Computed values

## Cu8AuNi2, (001) thin film, about 11 Å thick, orientation given in the ordered crystal's axes, with lithium in place of the outermost copper
HSE06 results
calculated band gap: 0.00 eV

## ZrPd6Au2 in C2/m, (100) surface, 4.2 Å film
HISS results
calculated band gap: 0.00 eV

## EuI2 in P21/c, no. 14, (001)-oriented surface, thickness t = 7.7 Å
HISS results
calculated band gap: 4.01 eV

## Ag3PSe4 in P-43m, no. 215
HSE06 results
remark: doubtful
calculated band gap: 0.25 eV

## GaInO3 in P61, no. 169
HSE06 results
calculated band gap: 3.61 eV
lab value: GaInO3 (β-Ga2O3 type, C2/m): band gap = 3.3 eV (approximate)

## PdZn5, (010) film, about 12 Å thick
r2SCAN results
calculated band gap: 0.00 eV

## Pb5Se2Te3 in I4/mmm, no. 139, (100)-oriented surface, thickness t = 6.7 Å
HSE12 results
calculated band gap: 0.00 eV

## YAsSe in Pnma, (010) surface, 7.7 Å film
HSE12s results
calculated band gap: 0.64 eV

## PtPd3La6Ge4 in C2, no. 5
HSE06 results
calculated band gap: 0.00 eV

## GaRuMg in I4mm, no. 107
MS1 results
calculated band gap: 0.00 eV

## InSc2Y3N6 in C2/m, no. 12, (100)-oriented surface, thickness t = 5.0 Å
r2SCAN+D3(BJ) results
calculated band gap: 0.00 eV

## ZnNi4O5 in Immm, no. 71, (001)-oriented surface, thickness t = 14.6 Å
PBEsol results
remark: not the ground state
calculated band gap: 0.00 eV